Calculated properties

Calculations on antiperovskite InLa3O (uniaxial strain ε = +2.25% along [110]) with hybrid DFT (HSE06) yield a theoretical band gap of 0.00 eV. In experiments on unstrained InLa3O (perovskite, Pm-3m), the band gap is 0 eV (a metal, no gap).

With OFR2, we obtain for orthorhombic HfGe2 (space group Cmcm, no. 63) a theoretical band gap of 0.00 eV. In experiments on it, the band gap is 0 eV (a metal, no gap).

With hybrid DFT (HSE06), we obtain for tetragonal TaTiCd (space group P4/nmm, no. 129) a theoretical band gap of 0.00 eV.

With hybrid DFT (HSE06), we obtain for monoclinic Zn4S3Te (space group Cm, no. 8) a theoretical band gap of 1.91 eV.

With vdW-DF-cx, we obtain for WInO4 (space group Cmmm) (+1% biaxial strain in the (001) plane) a theoretical band gap of 0.00 eV.

Calculations on tetragonal In3AuSc4 (space group P4/mmm, no. 123) with DFT (r2SCAN) yield a theoretical band gap of 0.00 eV.

With hybrid DFT (HSE06), we obtain for orthorhombic AlInPAs (space group Pmm2, no. 25) (uniaxial strain ε = -0.75% along [001]) a theoretical band gap of 1.66 eV.

With PBEsol+SOC, we obtain for ScSeCl (space group F-43m) a theoretical band gap of 1.30 eV.